Simulation summary

r2SCAN, from the Fermi surface predicts that La$_2$Cu$_7$Al$_3$ (P2/m, no. 10) has a directionally averaged Drude plasma energy of 4.36 eV.